Calculated properties

| Formula | Space group | Method | Extinction coefficient k of the film at 248 nm | Film n at 248 nm |
|---|---|---|---|---|
| Ga1 O4 Ru1 | P2_1/c | r2SCAN with the gap of HSE06, with independent particles | 1.03 | 1.81 |